{"formula": "Tl2NiGeO4", "sg": "P-1", "xc": "r2SCAN+U", "ρ [g cm⁻³]": 7.57}